First-principles data

According to HSE06, 27H-SiC has a calculated electronic band gap of 2.86 eV. Experimentally, SiC (4H, P63mc) has a band gap of 3.25 eV (300 K).

At the HSE06 level, CsOH·2H2O in Pca21 shows a calculated smallest direct gap of 6.45 eV and a calculated band gap with SOC of 6.43 eV.

At the r²SCAN level, intermetallic Hf3Zr3MnBi2 in P-62m, no. 189 shows an abs(m_spin) on Mn (SOC) of 2.86 Bohr magnetons.

At the r2SCAN+rVV10 level, C6H7BrO4 in P-1, no. 2 shows a band gap pressure coefficient of -11.9 meV/GPa, a calculated band gap volume deformation potential of 0.13 eV, a calculated change in the smallest direct energy gap per unit volumetric strain of -0.09 eV and a modulus of hydrostatic compression of 11.1 GPa.